Calculated properties

[r²SCAN ΔSCF on r²SCAN+rVV10 geometries] clean a-InGaZnO₄ slab, surface Zn atom (bonded to 3 O, and to Cl of the adsorbate; 1.7 Å below the adsorbate-free surface's top heavy atom) beside intact adsorbed InCl3, θ = 0.86 nm⁻² (remark: its lab check passed, but had no case like this; one small patch, and a learned potential made the glass; its calibration, in a metal, may not carry over): Zn 2p3/2 BE (vs. E_vac of the adsorbate-free surface, one-point calibration to experiment) = 1027.65 eV